Calculations on PdSiSe3 (C2/m) with HSE06 hybrid DFT yield a theoretical direct band gap of 2.104 eV. Calculations on Li3MgIr4Zn4 (Cm) with SevenNet-l3i5 (machine-learned potential) yield a ΔEf of -0.3 eV per atom. Calculations on MoAl4 (I4/m) with PET-MAD-S 1.6 (machine-learned potential) (remark: doubtful: the cell is unstable against strain in DFT) yield an isotropic shear modulus μ (Hill approximation) of 89.61 GPa, an isotropic Young's modulus in the Voigt–Reuss–Hill (VRH) scheme of 215.4 GPa, an elastic tensor component C11 of 220.2 GPa, an elastic tensor component C12 of 54.25 GPa, an elastic tensor component C13 of 71.36 GPa and an elastic tensor component C33 of 253.6 GPa. Calculations on C11H6ClO3P (P-1) (under 3 GPa) with PBE0 yield a theoretical direct band gap of 3.945 eV. With PET-OMat-S (machine-learned potential), we obtain for ordered AuTe0.25Se0.25S1.5 (P1) (remark: doubtful: it relaxed to a cell whose proportions differ from the given one's by over 8%) a ΔEf of 0.1 eV per atom. Calculations on antiperovskite Ba3SnO (uniaxially strained by +1.5% along [001]) with DFT (PBEsol) yield a strain energy of 1.292 meV atom⁻¹ and a tension-positive uniaxial stress of 0.951 GPa. Calculations on ScAl3BN5 (Cm) with DFT (PBEsol) yield a ΔEf of -1.3 eV per atom. With r2SCAN meta-GGA, we obtain for C2H4N2S2 (P21/c) an electron effective mass m* of 1.20 m_0.